With HSE06 hybrid DFT, we obtain for orthorhombic LaScO3 (No. 62) a κ_lat (a axis, 300 K, HSE06 BTE) of 4.57 W/(m·K), a bb component of the lattice thermal conductivity tensor at room temperature (BTE with HSE06 force constants) of 5.08 W/(m·K), a lattice part of the thermal conductivity parallel to c at room temperature (Boltzmann transport theory, HSE06 hybrid DFT) of 5.40 W/(m·K), a phonon MFP at 50% of cumulative κL at room temperature from the HSE06 Boltzmann transport equation of 68.6 nm, an average lattice thermal conductivity without isotope scattering at room temperature from the Boltzmann transport equation using HSE06 of 5.03 W/(m·K) and a Γ_4ph/Γ_total of heat-carrying modes (300 K, BTE, HSE06) of 8.8 %.
Calculations on La4Si3 (No. 220) with HSE06 hybrid DFT (remark: without scattering by electrons; metallic, and in good metals electrons carry most of the heat; the lattice part leaves out scattering by electrons, so may be too high) yield a κ_lat (a axis, 300 K, HSE06 BTE) of 3.09 W/(m·K), a bb component of the lattice thermal conductivity tensor at room temperature (BTE with HSE06 force constants) of 3.09 W/(m·K), a lattice part of the thermal conductivity parallel to c at room temperature (Boltzmann transport theory, HSE06 hybrid DFT) of 3.09 W/(m·K), an average lattice thermal conductivity without isotope scattering at room temperature from the Boltzmann transport equation using HSE06 of 3.09 W/(m·K) and a lattice thermal conductivity (LTC) along the highest-LTC direction, HSE06-BTE, 300 K of 3.09 W/(m·K).
Calculations on ThOS (P4/nmm) with HSE06 hybrid DFT yield a κ_lat (a axis, 300 K, HSE06 BTE) of 12.67 W/(m·K), a bb component of the lattice thermal conductivity tensor at room temperature (BTE with HSE06 force constants) of 12.67 W/(m·K), a lattice part of the thermal conductivity parallel to c at room temperature (Boltzmann transport theory, HSE06 hybrid DFT) of 7.50 W/(m·K), a phonon MFP at 50% of cumulative κL at room temperature from the HSE06 Boltzmann transport equation of 43.1 nm, an average lattice thermal conductivity without isotope scattering at room temperature from the Boltzmann transport equation using HSE06 of 10.99 W/(m·K) and a Γ_4ph/Γ_total of heat-carrying modes (300 K, BTE, HSE06) of 3.7 %.
With HSE06 hybrid DFT, we obtain for Ba4ZrO6 (No. 167) a κ_lat (a axis, 300 K, HSE06 BTE) of 1.49 W/(m·K), a bb component of the lattice thermal conductivity tensor at room temperature (BTE with HSE06 force constants) of 1.49 W/(m·K), a lattice part of the thermal conductivity parallel to c at room temperature (Boltzmann transport theory, HSE06 hybrid DFT) of 2.38 W/(m·K), a phonon MFP at 50% of cumulative κL at room temperature from the HSE06 Boltzmann transport equation of 6.9 nm, an average lattice thermal conductivity without isotope scattering at room temperature from the Boltzmann transport equation using HSE06 of 1.79 W/(m·K) and a Γ_4ph/Γ_total of heat-carrying modes (300 K, BTE, HSE06) of 12.3 %.